Simulation summary

## Co$_2$Pd$_8$Si in P4/mmm, No. 123
r2SCAN results
density: 10.32 g/cc
cohesive energy E$_c$: 4.44 eV per atom
electronic DOS g(E$_F$): 0.75 per eV per atom

## LiLu$_5$S$_8$ in C2/m, No. 12
r2SCAN results
formation energy per atom: -2.2 eV per atom

## SnBrF in Pnma, No. 62
G₀W₀@r²SCAN results
lowest direct r2SCAN+G0W0 bandgap: 4.59 eV
direct QP gap minus fundamental QP gap (G_0W_0 from r2SCAN): 0.24 eV

## Pt$_2$TaAl in P6$_3$/mmc, No. 194
PBE results
net spin moment: 0.0 μ_B/atom

## WO2I2 in Imm2
HSE06 results
computed band gap: 0.6 eV

## Cs$_3$Ag$_2$O$_4$ in Cmcm, No. 63
r²SCAN+rVV10 results
atomic volume: 22 Å3/atom

## CdXe$_2$Br$_2$ in R-3m, No. 166
r²SCAN+D4 results
density: 4.46 g/cc
formation energy with respect to competing phases: 17 meV per atom

## MnAu in P4/mmm, No. 123
r2SCAN results
maximum magnetic moment on an individual atom: 4.21 μ_B
μ_0M_s: 0.00 T
magnitude of the spin polarization at the Fermi level: 0.0 %
E(lowest non-FM order) − E(FM): -115 meV per magnetic atom
expt.: ordered moment 4.6 μB (CsCl type, tetragonally distorted at room temperature, for Mn, extrapolated to 0 K)

## MgPtIn2 in Cmcm
r2SCAN results
formation energy per atom: -0.5 eV per atom

## HgAu$_2$S$_2$ in C2/c, No. 15
HSE06 results
computed smallest valence-to-conduction band separation at the same k-point: 2.82 eV

## Zr$_2$Pd$_3$AgIn$_2$ in R3m, No. 160
r2SCAN results
formation energy per atom: -0.6 eV per atom

## LiHoAs$_2$ in P4/nmm, No. 129
PBE results
formation energy per atom: -1.0 eV per atom

## RbPbLuF$_6$ in P1, No. 1, no spin
PBE results
density: 6.62 g/cc
cohesive energy E$_c$: 4.82 eV per atom

## Ni2O3 in R-3c
r2SCAN results
net spin moment: 0.8 μ_B/atom

## BaPbHfO4 in Pnma
HSEsol results
atomic volume: 16 Å3/atom

## rock-salt lithium iodide
r²SCAN+D4 results
formation energy per atom: -1.4 eV per atom
expt.: formation enthalpy -270.3 kJ/mol (cubic, 298 K)